Computed values

Task: estimate the r²SCAN on HSE06 geometries result for a C-on-O substitution in polar orthorhombic HfO2 (Pca21, #29) (charge +3, spin 1/2, on the O site with 4 Hf at a mean 2.18 Å, about C1 symmetry, nucleus: O with 1 C at 1.39 Å and 3 Hf at 2.15 to 2.44 Å, 1.39 Å from the atom with the most spin) (remark: the electron may be partly the host's own).
Answer: e²qQ/h for ¹⁷O -6.76 MHz and ∫(ρ↑ − ρ↓) dV over the atom's Voronoi cell 0.089 electrons

Task: estimate the r²SCAN on HSE06 geometries result for Mg on Si's site next to a vacancy of O in α-quartz SiO2 (P3221) (charge -1, spin 1/2, about C1 symmetry, nucleus: O with 2 Si at 1.61 Å, 1.61 Å from the atom with the most spin).
Answer: e²qQ/h for ¹⁷O -5.26 MHz and ∫(ρ↑ − ρ↓) dV over the atom's Voronoi cell 0.054 electrons